DFT results

β-Si3N4, started as P63 by MS2 => E − E(P63/m) 0.00 meV/atom
β-Ge3N4 (P63/m), started as P63 by GGA-PBE (remark: doubtful: it includes the strain energy of another functional's geometry) => E − E(P63/m) 0.02 meV/atom